First-principles data

crystal; space group; system; functional; remark; result
orthorhombic AsPSnZn; No. 25; -1% uniaxial strain along [010]; PET-OMat-S (machine-learned potential); -; frequency of the lowest Γ-point optical mode (negative values denote imaginary frequencies) 67.42 cm⁻¹
trigonal Te; No. 152; -; PBE+rVV10L; -; frequency of the lowest Γ-point optical mode (negative values denote imaginary frequencies) 80.61 cm⁻¹
quartz (O2Si); No. 154; -2% biaxial strain in the (0001) plane; BKS (force field); -; frequency of the lowest Γ-point optical mode (negative values denote imaginary frequencies) 179.3 cm⁻¹
wurtzite InSb; -; +2.4% uniaxial strain along [1-100]; PBE+D3; -; frequency of the lowest Γ-point optical mode (negative values denote imaginary frequencies) 23.13 cm⁻¹
TiSiO4; I-4; -; rigid-ion Morse (force field); -; frequency of the lowest Γ-point optical mode (negative values denote imaginary frequencies) 80.52 cm⁻¹
Ba2ZrTiO6; P4mm; -3% biaxial strain in the (110) plane, other dimensions held; PET-OMAD-S (machine-learned potential); -; frequency of the lowest Γ-point optical mode (negative values denote imaginary frequencies) 101.5 cm⁻¹
trigonal GaInSb2; No. 156; -; CHGNet 0.3.0 (machine-learned potential); -; frequency of the lowest Γ-point optical mode (negative values denote imaginary frequencies) 24.91 cm⁻¹
trigonal MoTa2; No. 164; -; EAM (force field); -; frequency of the lowest Γ-point optical mode (negative values denote imaginary frequencies) 96.79 cm⁻¹
tetragonal Ga2InN3; No. 119; -1% biaxial strain in the (001) plane; PBEsol; -; frequency of the lowest Γ-point optical mode (negative values denote imaginary frequencies) 119.1 cm⁻¹
monoclinic GeO6Ti2; No. 5; -; PBE; -; "frequency of the lowest Γ-point optical mode (negative values denote imaginary frequencies) 75.08 cm⁻¹; mean clamped-ion dielectric constant 3.342; mean long-wavelength refractive index 1.828"
wurtzite GeSi; No. 186; +2% uniaxial strain along [1-100]; PET-MAD-S 1.6 (machine-learned potential); -; frequency of the lowest Γ-point optical mode (negative values denote imaginary frequencies) 80.96 cm⁻¹
W3CP2; R32; -; r²SCAN; -; frequency of the lowest Γ-point optical mode (negative values denote imaginary frequencies) 129.3 cm⁻¹
hexagonal Ni3Sb; No. 194; -; PET-OMAD-S (machine-learned potential); -; frequency of the lowest Γ-point optical mode (negative values denote imaginary frequencies) 106.1 cm⁻¹
rock-salt SnTe; No. 225; -2% biaxial strain in the (110) plane; revPBE; -; frequency of the lowest Γ-point optical mode (negative values denote imaginary frequencies) -38.04 cm⁻¹
cubic NiSiV; No. 216; on the lattice of TaNiSi; PET-OMat-S (machine-learned potential); -; frequency of the lowest Γ-point optical mode (negative values denote imaginary frequencies) 229.0 cm⁻¹
3R-MoSe2; -; -1% biaxial strain in the (0001) plane; GFN1-xTB (tight binding); doubtful: it relaxed to a cell whose proportions differ from the given one's by over 8%; frequency of the lowest Γ-point optical mode (negative values denote imaginary frequencies) 133.4 cm⁻¹